According to PBEsol on HSE06 geometries, a Ga-for-Si substitution (Ga<sub>Si</sub>) in 3C-silicon carbide (3C polytype, charge 0, spin 1/2, about C3v symmetry, nucleus: Si with 4 C at 1.86 to 1.90 Å, 1.86 Å from the atom with the most spin, mean of 3 alike) (remark: the isotropic part lacks core polarization) has an isotropic ²⁹Si hyperfine coupling a of 9.47 MHz and an axial ²⁹Si hyperfine coupling b (A∥ = a + 2b) of -0.63 MHz.

At the r2SCAN on HSE06 geometries level, the S-Pt pair (S<sub>Si</sub>–Pt<sub>Si</sub>) in silicon-I (charge -1, spin 1/2, about Cs symmetry, nucleus: Si with 3 Si at 2.34 to 2.52 Å, 1 S at 2.66 Å and 1 Pt at 2.79 Å, 2.79 Å from the atom with the most spin) (remark: this charge is never the stable one; the isotropic part lacks core polarization) shows an isotropic ²⁹Si hyperfine coupling a of 12.3 MHz and an axial ²⁹Si hyperfine coupling b (A∥ = a + 2b) of 0.36 MHz.